Crystal & Symmetry & Case & Functional & Remark & Surface energy [J/m2] \\
\hline
Sc$_{6}$N$_{5}$(110) & C2/m, no. 12 & d$_{slab}$ = 13.6 Å & MACE-MPA-0 (machine-learned potential) & - & 1.66 \\
SrTiO$_{3}$(010) & P2$_{1}$/m, no. 11 & d$_{slab}$ = 5.8 Å & WC & doubtful: it includes the strain energy of another functional's geometry & 0.94 \\